Calculated properties

r²SCAN+rVV10 predicts that the reaction Ti-O + H2 → Ti-H + H-O of one molecule with one Ti-O bond in amorphous phase of TiO2 (at one 1.92 Å bond picked as typical, with the attacked Ti bonded to 6 O, and the leaving O to 3 Ti at angles of 97° and 155° to the bond, before the molecule comes) (remark: a learned potential made the glass) has an atoms-in-molecules (AIM) charge on the Ti undergoing attack of 2.31 e and a Bader charge on the leaving O atom of -1.18 e. r²SCAN with semicore states gives an In atom (bonded to 5 O at 2.05 to 2.32 Å) in In2O3 (amorphous) (defect-free, quenched sample 2) (remark: such values missed their lab check, which had only other elements; a learned potential made the glass; the sign means little, as η is near 1) a ¹¹⁵In quadrupolar coupling constant C_Q of 346 MHz. DFT (PBEsol) predicts that silicon atoms randomly occupying titanium lattice sites in orthorhombic TiSi2 (Cmcm) (3.0 per 100 lattice sites, or 9% of the Ti sites) (remark: many defects may have changed form on relaxing) has an RMS atomic displacement from lattice sites of 0.13 Å and a largest principal strain against the perfect crystal at equal volume (in any cell, uncertain by up to 2 points) of 0.6 %. r²SCAN with semicore states gives an O atom (bonded to 4 In at 2.11 to 2.28 Å) in amorphous InGaZnO_x (In/Ga/Zn molar ratio 2/2/1) (defect-free, quenched sample 2) (remark: such values missed their lab check; a learned potential made the glass) a ¹⁷O NMR quadrupolar coupling parameter C_Q of 1.83 MHz. HSE06//r²SCAN+rVV10 predicts that the reaction OH(surface) + HF(g) → F(surface) + H2O(g) on amorphous HfO2 surface with a starting OH density of 6.7 nm⁻², of which 3.3 nm⁻² has been replaced by fluorine (1.20 nm² cell) (remark: not checked against measurements; a rebuilt layer, which a real surface needn't reach; one patch of a glass that a learned potential made) has a mean energy change of the reaction on going from zero to this coverage of -0.58 eV and an average reaction energy from 1.7 per nm² to this coverage of -0.50 eV. rev-vdW-DF2 gives a van der Waals stack of two oppositely oriented SnS2 monolayers in the AbC AcB arrangement (at +4% biaxial strain, sites lettered from the bottom, anions in capitals) (remark: not checked against measurements; sensitive to the choice of valence shells) an interlayer separation measured between the facing planes of atoms of 2.817 Å. r²SCAN+rVV10 predicts that the etch step (*Ge)2(*GeH)Si(OH) + HF(g) + HF(g) → (*Ge)2(*GeH)SiF + HF(g) + H2O(g) (HF replacing OH, with a second HF as the proton's relay) on (100)-oriented Si0.5Ge0.5 with every surface dimer passivated as Si–OH and Ge–H, on alternate sides of the dimer row (at the Si that starts bonded to O at 1.66, Ge at 2.39, Ge at 2.39 and Ge at 2.46 Å, whose 1.66 Å bond breaks, 1.22 nm² cell) (remark: one random arrangement of the alloy) has a transition-state imaginary frequency ν‡ (lower limit) of 276 cm^-1. DFT (PBEsol) predicts that non-polar orthorhombic (Pbcn) HfO2 with Zr on 50% of the cation sites, with the dopants filling adjacent cation planes in turn, normal to the polar phase's c axis (stress-free, Hf16Zr16O64 cell) (remark: not checked against measurements) has a ΔE vs. Pca2_1 of 85.1 meV per formula unit. HISS predicts that substitutional N on the O site in amorphous Ga-Zn-O (Ga:Zn = 1:5) (at an O site originally bonded to Ga at 1.82 Å, Zn at 1.96 Å, Zn at 2.02 Å, Zn at 2.38 Å) (remark: a learned potential made the glass; not checked against measurements, and a related check on crystals missed; a single hole may be bound too weakly; one site in one model) has a correlation energy U including structural relaxation of 0.70 eV. HSE06 on r²SCAN geometries predicts that an O atom (bonded to 1 In and 2 Ga; 3.22 Å from the defect) at interstitial H (charge -1; as H on metal; nearest metals Ga at 1.6 Å, Ga at 2.9 Å, Ga at 3.1 Å, In at 3.2 Å and In at 3.2 Å) in amorphous InGaZnO_x (In/Ga/Zn molar ratio 1/4/1) (remark: such values missed their lab check; a learned potential made the glass; usually not the lowest form at this charge; includes a lasting rearrangement of the glass) has a ¹⁷O NMR quadrupolar coupling parameter C_Q of 5.76 MHz. ωB97M-V//ωB97X-D3(BJ) gives the electron-induced heterolytic cleavage CoF2Cl → CoFCl⁺ + F⁻ in the gas phase (remark: not checked against measurements) a thermodynamic threshold (T = 0 K) of 10.42 eV. HSE06 hybrid DFT gives O vacancy with added H near the amorphous Al2O3/amorphous SiO2 interface (0.6 Å into the amorphous Al2O3 from interface 1) (remark: one site in one model) a total spin magnetic moment (q = +1) of 0.00 μB, a d_min of the H atom (bond to Si, q = +1) of 1.469 Å and an IAO atomic charge of H for the defect in charge state +1 of -0.17 e. optB88-vdW//r²SCAN+rVV10 predicts that the reaction [S]* + Mo(CO)6 → [S]Mo(CO)5* + CO at a full inhibitor layer of hexanethiol (bound by HexSH → C6H13* + S* + ½ H2; 2.6 per nm²) on bare Mo(110) (1.54 nm² cell) (remark: not checked against measurements) has an energy change of reaction from isolated reactants to adsorbed products of 0.12 eV. harmonic transition-state theory on optB88-vdW//rev-vdW-DF2 predicts that the elementary step CH3C(CH)CHC(CH)CH3* + O* → CH3C(C)CHC(CH)CH3* + OH* on Ru(10-15) (remark: the same calculation in rev-vdW-DF2 missed its lab check on barriers) has a log10 of the forward rate constant in site⁻¹ s⁻¹ at 200 °C and unit coverages of 3.0, a log10 of the forward rate constant in site⁻¹ s⁻¹ at 300 °C and unit coverages of 4.8, a log10 of the forward rate constant in site⁻¹ s⁻¹ at 400 °C and unit coverages of 6.1 and a base-10 logarithm of the per-site reverse rate constant in s⁻¹ at 300 °C and unit coverages of 2.6. LAK ΔSCF on r²SCAN geometries gives an O atom (neighbours Zn at 1.89 Å (which has 4 O), Zn at 1.95 Å (5 O), In at 2.02 Å (5 O); 3.09 Å from the defect) at an O vacancy (charge +2; the missing O was bonded to 1 In, 1 Ga and 2 Zn; nearest metals In at 2.4 Å, Zn at 2.4 Å, Ga at 2.6 Å, Zn at 3.0 Å and Zn at 3.2 Å) in non-crystalline InGaZnO4 formed by cooling at 270 kelvin per picosecond (remark: not checked against measurements; a learned potential made the glass; without the cell's charged background, about 0.2 eV higher per unit of positive charge) an oxygen 1s core-level binding energy minus its mean value in the film without defects of -0.99 eV. HSE06-D3(BJ)//r²SCAN+rVV10 predicts that the reaction H(g) + F* → HF(g) (abstraction by a radical) at a surface Si atom on Si(001)-(2×1):F (2.36 nm² cell) (remark: not checked against measurements) has an energy of reaction between isolated reactants and isolated products of -0.35 eV. RPBE//r²SCAN+rVV10 gives the reaction Cu* + 2 Hacac(g) → Cu(acac)2(g) + H2(g) at the added Cu atom (originally bonded to 3 Cu) on Cu(111) with a single adatom (1.37 nm² cell) (remark: not checked against measurements) an overall energy of reaction per atom etched of 0.47 eV. r2SCAN meta-GGA gives silicon substituting for aluminum at the Σ5 (310)[001] symmetric tilt grain boundary in θ-CuAl2 (one solute atom per 0.91 nm²) (remark: not checked against measurements) an impurity segregation energy at the most favourable site with respect to a substitutional lattice site in bulk CuAl2 (negative = exothermic) of -0.22 eV. r²SCAN+rVV10//rev-vdW-DF2 gives the surface reaction BOC(CH3)(CHC(CH3)(O))(ads) → acac(ads) + B(ads) on Ir(211) (acac: acetylacetonate) (remark: not checked against measurements) an energy of reaction with all species adsorbed separately of 0.06 eV. transition-state theory on RPBE//r²SCAN+rVV10 predicts that the reaction O-MoOCl3* + H2O → O-MoCl3(OH)2* (addition across a double bond; following O-H* + MoOCl4 → O-MoOCl3* + HCl; the grafted Mo is bonded to one O of the surface) on α-cristobalite SiO2(101) with 4.9 single Si-OH groups per nm² (1.63 nm² cell) (remark: not checked against measurements; a higher saddle may lie on the way) has a decadic logarithm of the rate per available site in 1/s, from the gas phase over the barrier, at 1 Torr and 100 °C of -13.6, a decadic logarithm of the rate per available site in 1/s, from the gas phase over the barrier, at 1 Torr and 200 °C of -10.4, a decadic logarithm of the rate per available site in 1/s, from the gas phase over the barrier, at 1 Torr and 300 °C of -8.3, a decadic logarithm of the rate per available site in 1/s, from the gas phase over the barrier, at 1 Torr and 400 °C of -6.8, a log k (base 10, s⁻¹) referenced to the adsorbed state, T = 100 °C of -8.0 and a log k (base 10, s⁻¹) referenced to the adsorbed state, T = 200 °C of -3.7. r2SCAN meta-GGA predicts that the APB on (110) in cubic ZnSe (F-43m) (after sliding sideways from the ideal structure, under 3% compressive strain along the plane's normal, counting the work against that constant stress) (remark: not checked against measurements) has a fault energy per unit area of 1991 mJ/m². HISS gives O_i defect in amorphous In-Ga-Zn oxide, cation ratio In:Ga:Zn = 2:3:1 (at a site where it rests at charge 0 as a peroxide ion, with O bonded to Ga at 2.11 Å, In at 2.20 Å, In at 2.54 Å, and O bonded to Ga at 2.16 Å, In at 2.17 Å, In at 2.48 Å, Fermi level at the conduction band minimum, against ½O2) (remark: a learned potential made the glass; not checked against measurements, and a related check on crystals missed; a single hole may be bound too weakly; one site in one model; includes a lasting rearrangement of the glass; a lower form of another sort isn't counted) an E^f (q = -1) of -0.46 eV. PBE0-D3(BJ)//ωB97X-D3(BJ) predicts that gaseous Ta(SiMe3)Cl4 (name: tetrachloro(trimethylsilyl)tantalum) (remark: not checked against measurements) has a vertical ionisation energy (VIE) of 8.76 eV, an adiabatic ionisation energy to the rearranged cation of 7.17 eV, an EA (vertical) of 1.76 eV, an adiabatic electron affinity (EA_a) of 2.15 eV and a vertical detachment energy (VDE) of the anion of 2.54 eV. HSE06 ΔSCF gives a Si atom (bonded to 2 O at 1.62 to 1.76 Å with an angle of 102°; 3.4 Å from the defect's centre; 2.4 Å into the amorphous SiO2 from the interface) at interstitial Hf (charge 0; 1.1 Å into the amorphous SiO2 from the interface) in a stack of monoclinic HfO2(001) on amorphous SiO2 (remark: atoms' shifts narrowly missed their lab check; one small model of the interface; includes a wider rearrangement of the stack; atoms move off their sites; the frozen core made Si's shifts 12% too large in test molecules) a Si 2p CLS vs. the same atom with the defect absent of -1.30 eV.